Calculated properties

Br_S in Ge4Se3S (space group P-1, no. 2) (ordered alloy) was studied in r2SCAN+rVV10, where its distance from the Br atom to its nearest neighbour, Ge (charge +1) equals 2.66 Å and its displacement of the Br atom from the lattice site (charge +1) equals 0.04 Å.